r2SCAN+rVV10 gives amorphous Al-Hf-Ti-O (cation ratio Al:Hf:Ti = 65:19:16) (remark: a learned potential made the glass) a vibrational specific heat (harmonic, T = 100 K) of 0.169 J g⁻¹ K⁻¹, a vibrational specific heat (harmonic, T = 150 K) of 0.285 J g⁻¹ K⁻¹, a vibrational specific heat (harmonic, T = 200 K) of 0.385 J g⁻¹ K⁻¹, a vibrational specific heat (harmonic, T = 250 K) of 0.465 J g⁻¹ K⁻¹, a vibrational specific heat (harmonic, T = 300 K) of 0.528 J g⁻¹ K⁻¹ and a vibrational specific heat (harmonic, T = 400 K) of 0.612 J g⁻¹ K⁻¹. r2SCAN+rVV10 predicts that amorphous germanium-tellurium (44 at.% Ge and 56 at.% Te) (remark: a learned potential made the glass) has a vibrational specific heat (harmonic, T = 100 K) of 0.190 J g⁻¹ K⁻¹, a vibrational specific heat (harmonic, T = 150 K) of 0.215 J g⁻¹ K⁻¹, a vibrational specific heat (harmonic, T = 200 K) of 0.225 J g⁻¹ K⁻¹, a vibrational specific heat (harmonic, T = 250 K) of 0.231 J g⁻¹ K⁻¹, a vibrational specific heat (harmonic, T = 300 K) of 0.234 J g⁻¹ K⁻¹ and a vibrational specific heat (harmonic, T = 400 K) of 0.237 J g⁻¹ K⁻¹.